Simulation summary

* amorphous indium zinc oxide with an atomic In:Zn ratio of 1:3, Zn atom (bonded to 4 O at 1.94 to 2.02 Å) (the 2nd highest in coupling of 3 such), undefected host, quenched structure no. 4: HSE06 on r²SCAN geometries (remark: such values missed their lab check; a learned potential made the glass) zinc-67 quadrupolar coupling C_Q 16.6 MHz
* amorphous InGaZnO4 (a-InGaZnO4), Zn atom (bonded to 4 O; 3.24 Å from the defect) at an O vacancy (charge 0; the missing O was bonded to 2 In, 1 Ga and 1 Zn; nearest metals In at 2.0 Å, In at 2.1 Å, Ga at 2.4 Å, Zn at 2.4 Å and In at 3.2 Å): LAK on r²SCAN geometries (remark: such values missed their lab check; a learned potential made the glass) zinc-67 quadrupolar coupling C_Q 19.3 MHz
* non-crystalline In–Ga–Zn oxide with [In]:[Ga]:[Zn] = 1:3:6, Zn atom (bonded to 5 O; 3.28 Å from the defect) at an O vacancy holding one H (charge -1; as H on metal; the missing O was bonded to 1 Ga and 3 Zn; nearest metals Ga at 1.8 Å, Zn at 1.9 Å, Zn at 2.2 Å, Zn at 2.6 Å and Zn at 3.3 Å): LAK on r²SCAN geometries (remark: such values missed their lab check; a learned potential made the glass; metals trap two of the electrons, and in HSE06 such forms are almost never as stable as charge +1) zinc-67 quadrupolar coupling C_Q 15.5 MHz
* amorphous In-Zn oxide (In:Zn = 1:1), Zn atom (bonded to 4 O; 2.87 Å from the defect) at an O vacancy (charge +2; the missing O was bonded to 2 In and 1 Zn; nearest metals In at 2.1 Å, Zn at 2.2 Å, In at 2.3 Å, Zn at 2.9 Å and In at 2.9 Å): LAK on r²SCAN geometries (remark: such values missed their lab check; a learned potential made the glass) zinc-67 quadrupolar coupling C_Q 17.6 MHz
* non-crystalline In–Ga–Zn oxide with [In]:[Ga]:[Zn] = 5:1:6, Zn atom (bonded to 3 O and 1 H; to 4 O without the defect; 1.68 Å from the defect) at an O vacancy holding two H (charge +2; as one H on metal and a hydroxyl; the missing O was bonded to 1 In, 1 Ga and 1 Zn; nearest metals Zn at 1.7 Å, Ga at 2.0 Å, In at 2.8 Å, Zn at 3.3 Å and Zn at 3.3 Å): r²SCAN (remark: such values missed their lab check; a learned potential made the glass) zinc-67 quadrupolar coupling C_Q -18.7 MHz, EFG asymmetry parameter η 0.24
* amorphous In-Ga-Zn oxide (In:Ga:Zn = 1:1:4), Zn atom (bonded to 5 O; 3.70 Å from the defect) at interstitial H (charge -1; as H on metal; nearest metals Zn at 1.7 Å, In at 1.9 Å, Zn at 2.5 Å, In at 2.9 Å and Zn at 3.2 Å): r²SCAN (remark: such values missed their lab check; a learned potential made the glass; usually not the lowest form at this charge) zinc-67 quadrupolar coupling C_Q -22.6 MHz, EFG asymmetry parameter η 0.85
* non-crystalline In–Ga–Zn oxide with [In]:[Ga]:[Zn] = 3:1:2, Zn atom (bonded to 4 O at 1.93 to 2.14 Å), undefected host, quenched structure no. 6: r²SCAN (remark: such values missed their lab check; a learned potential made the glass) zinc-67 quadrupolar coupling C_Q 30.2 MHz, EFG asymmetry parameter η 0.59
* non-crystalline In–Ga–Zn oxide with [In]:[Ga]:[Zn] = 1:3:2, Zn atom (neighbours O at 1.94, 1.95, 1.95 and 2.06 Å; nearest metal Ga at 3.10 Å; 2.58 Å from the defect) at interstitial H (charge +1; as a hydroxyl; nearest metals Zn at 2.5 Å, In at 2.5 Å, Ga at 2.5 Å, Zn at 2.6 Å and In at 2.7 Å): r²SCAN (remark: such values missed their lab check; a learned potential made the glass) zinc-67 quadrupolar coupling C_Q 18.5 MHz, EFG asymmetry parameter η 0.36
* amorphous gallium zinc oxide with an atomic Ga:Zn ratio of 1:5, Zn atom (bonded to 4 O; 3.62 Å from the defect) at an O vacancy (charge 0; the missing O was bonded to 2 Ga and 1 Zn; nearest metals Ga at 1.4 Å, Ga at 1.6 Å, Zn at 1.7 Å, Zn at 3.3 Å and Zn at 3.4 Å): LAK on r²SCAN geometries (remark: such values missed their lab check; a learned potential made the glass) zinc-67 quadrupolar coupling C_Q 23.3 MHz
* amorphous gallium zinc oxide with an atomic Ga:Zn ratio of 2:1, Zn atom (bonded to 4 O; 3.10 Å from the defect) at an O vacancy (charge 0; the missing O was bonded to 1 Ga and 2 Zn; nearest metals Zn at 1.3 Å, Ga at 1.8 Å, Zn at 2.8 Å, Ga at 3.0 Å and Zn at 3.1 Å): HSE06 on r²SCAN geometries (remark: such values missed their lab check; a learned potential made the glass; includes a lasting rearrangement of the glass) zinc-67 quadrupolar coupling C_Q 27.7 MHz
* non-crystalline In–Ga–Zn oxide with [In]:[Ga]:[Zn] = 2:1:1, Zn atom (bonded to 4 O; 3.98 Å from the defect) at an O vacancy (charge 0; the missing O was bonded to 4 In; nearest metals In at 1.7 Å, In at 1.9 Å, In at 2.4 Å, In at 2.7 Å and In at 3.6 Å): HSE06 on r²SCAN geometries (remark: such values missed their lab check; a learned potential made the glass) zinc-67 quadrupolar coupling C_Q 19.5 MHz
* non-crystalline In–Ga–Zn oxide with [In]:[Ga]:[Zn] = 1:1:2, Zn atom (bonded to 4 O at 1.91 to 2.10 Å), undefected host, quenched structure no. 2: r²SCAN with semicore states (remark: such values missed their lab check; a learned potential made the glass) zinc-67 quadrupolar coupling C_Q 38.9 MHz
* amorphous In-Ga-Zn oxide (In:Ga:Zn = 3:1:1), Zn atom (bonded to 4 O at 1.97 to 2.11 Å), defect-free, quenched sample 3: HSE06 on r²SCAN geometries (remark: such values missed their lab check; a learned potential made the glass) zinc-67 quadrupolar coupling C_Q 35.5 MHz
* amorphous In-Zn oxide (In:Zn = 1:5), Zn atom (bonded to 5 O; 2.81 Å from the defect) (the higher in coupling of 2 such) at interstitial H (charge +1; as a hydroxyl; nearest metals Zn at 2.4 Å, In at 2.8 Å, Zn at 2.8 Å, Zn at 2.8 Å and In at 2.9 Å): LAK on r²SCAN geometries (remark: such values missed their lab check; a learned potential made the glass; includes a lasting rearrangement of the glass) zinc-67 quadrupolar coupling C_Q 11.3 MHz
* amorphous gallium zinc oxide with an atomic Ga:Zn ratio of 5:1, Zn atom (bonded to 4 O; 3.17 Å from the defect) at an O vacancy holding one H (charge +1; as H on metal; the missing O was bonded to 3 Ga; nearest metals Ga at 1.7 Å, Ga at 1.8 Å, Ga at 2.2 Å, Ga at 3.5 Å and Ga at 3.5 Å): r²SCAN (remark: such values missed their lab check; a learned potential made the glass) zinc-67 quadrupolar coupling C_Q 43.9 MHz, EFG asymmetry parameter η 0.08
* amorphous In-Ga-Zn oxide (In:Ga:Zn = 4:2:3), Zn atom (neighbours O at 1.87, 1.90, 1.96 and 2.28 Å; nearest metal Zn at 3.01 Å; 2.19 Å from the defect) at an O vacancy (charge +2; the missing O was bonded to 1 In, 1 Ga and 1 Zn; nearest metals Zn at 2.2 Å, In at 2.2 Å, Ga at 2.3 Å, Zn at 3.3 Å and In at 3.4 Å): LAK on r²SCAN geometries (remark: such values missed their lab check; a learned potential made the glass) zinc-67 quadrupolar coupling C_Q 42.9 MHz, EFG asymmetry parameter η 0.49
* amorphous Ga-Zn oxide (Ga:Zn = 1:1), Zn atom (bonded to 4 O; to 5 O without the defect; 3.64 Å from the defect) at an O vacancy (charge +2; the missing O was bonded to 1 Ga and 3 Zn; nearest metals Zn at 2.0 Å, Zn at 2.3 Å, Zn at 2.5 Å, Ga at 3.2 Å and Ga at 3.2 Å): LAK on r²SCAN geometries (remark: such values missed their lab check; a learned potential made the glass; includes a lasting rearrangement of the glass) zinc-67 quadrupolar coupling C_Q 21.8 MHz
* non-crystalline In–Ga–Zn oxide with [In]:[Ga]:[Zn] = 5:1:3, Zn atom (bonded to 4 O; 3.45 Å from the defect) at an O vacancy holding one H (charge +1; as H on metal; the missing O was bonded to 2 In, 1 Ga and 1 Zn; nearest metals In at 2.0 Å, In at 2.2 Å, Zn at 2.5 Å, Ga at 2.8 Å and Zn at 3.6 Å): LAK on r²SCAN geometries (remark: such values missed their lab check; a learned potential made the glass; the structure isn't a minimum in HSE06) zinc-67 quadrupolar coupling C_Q 17.3 MHz
* non-crystalline In–Ga–Zn oxide with [In]:[Ga]:[Zn] = 2:1:2, Zn atom (bonded to 4 O; 2.13 Å from the defect) at an O vacancy (charge +2; the missing O was bonded to 2 Ga and 1 Zn; nearest metals Zn at 2.1 Å, Ga at 2.3 Å, Ga at 2.8 Å, Zn at 3.1 Å and In at 3.1 Å): LAK on r²SCAN geometries (remark: such values missed their lab check; a learned potential made the glass) zinc-67 quadrupolar coupling C_Q 50.2 MHz
* amorphous indium zinc oxide with an atomic In:Zn ratio of 5:1, Zn atom (bonded to 4 O; 2.02 Å from the defect) at an O vacancy (charge +2; the missing O was bonded to 2 In and 1 Zn; nearest metals In at 1.9 Å, Zn at 2.0 Å, In at 2.2 Å, In at 3.0 Å and In at 3.2 Å): r²SCAN (remark: such values missed their lab check; a learned potential made the glass; the structure isn't a minimum in HSE06) zinc-67 quadrupolar coupling C_Q -24.9 MHz, EFG asymmetry parameter η 0.84
* non-crystalline In–Ga–Zn oxide with [In]:[Ga]:[Zn] = 2:2:1, Zn atom (bonded to 5 O at 1.96 to 2.11 Å), undefected host, quenched structure no. 3: r²SCAN with semicore states (remark: such values missed their lab check; a learned potential made the glass) zinc-67 quadrupolar coupling C_Q 30.3 MHz
* amorphous In-Ga-Zn oxide (In:Ga:Zn = 4:1:1), Zn atom (bonded to 4 O at 1.94 to 2.03 Å), defect-free, quenched sample 3: r²SCAN with semicore states (remark: such values missed their lab check; a learned potential made the glass) zinc-67 quadrupolar coupling C_Q 23.4 MHz
* non-crystalline In–Ga–Zn oxide with [In]:[Ga]:[Zn] = 1:2:1, Zn atom (bonded to 4 O at 1.90 to 2.00 Å), undefected host, quenched structure no. 3: HSE06 on r²SCAN geometries (remark: such values missed their lab check; a learned potential made the glass) zinc-67 quadrupolar coupling C_Q 17.6 MHz
* non-crystalline In–Ga–Zn oxide with [In]:[Ga]:[Zn] = 2:1:3, Zn atom (bonded to 4 O; 3.53 Å from the defect) at interstitial H (charge +1; as a hydroxyl; nearest metals In at 2.3 Å, Zn at 2.5 Å, In at 2.6 Å, Zn at 3.0 Å and In at 3.1 Å): LAK on r²SCAN geometries (remark: such values missed their lab check; a learned potential made the glass; the sign means little, as η is near 1) zinc-67 quadrupolar coupling C_Q 9.4 MHz
* amorphous In-Zn oxide (In:Zn = 1:2), Zn atom (bonded to 4 O at 1.97 to 2.07 Å), defect-free, quenched sample 1: r²SCAN with semicore states (remark: such values missed their lab check; a learned potential made the glass) zinc-67 quadrupolar coupling C_Q -17.7 MHz
* amorphous gallium zinc oxide with an atomic Ga:Zn ratio of 1:2, Zn atom (bonded to 4 O; 3.72 Å from the defect) at an O vacancy (charge 0; the missing O was bonded to 4 Zn; nearest metals Zn at 1.5 Å, Zn at 1.5 Å, Zn at 1.8 Å, Ga at 2.9 Å and Zn at 3.0 Å): LAK on r²SCAN geometries (remark: such values missed their lab check; a learned potential made the glass) zinc-67 quadrupolar coupling C_Q -8.9 MHz